formula & space group & method & spin magnetisation [T] \\
\hline
potassium sodium vanadium selenide (KNaVSe3) & C2/c & r²SCAN with spin–orbit coupling & 0.07 \\
scandium manganese phosphide (ScMnP) & P-62m & r²SCAN with spin–orbit coupling & 0.73 \\
intermetallic Ti2NbFe9 & R-3m & r²SCAN with spin–orbit coupling & 1.31 \\
tungsten cobalt carbide (W4Co2C) & Fd-3m & r²SCAN with spin–orbit coupling & 0.24 \\
intermetallic ZrVFe & Amm2 & r²SCAN with spin–orbit coupling & 0.18 \\
intermetallic Mo3Cr & Fm-3m & r²SCAN with spin–orbit coupling & 0.07 \\
WFe2 & Fd-3m & r²SCAN with spin–orbit coupling & 1.50 \\
C9H14GdN3O10 & P-1 & r²SCAN with spin–orbit coupling & 0.24 \\
intermetallic TiMnCoRh & F-43m & r²SCAN with spin–orbit coupling & 1.07 \\
intermetallic MnCo4Zn & C2/m & r²SCAN with spin–orbit coupling & 1.76 \\
intermetallic TiCrRhZn & F-43m & r²SCAN with spin–orbit coupling & 0.62 \\
intermetallic YCo6Zn6 & Immm & r²SCAN with spin–orbit coupling & 0.58 \\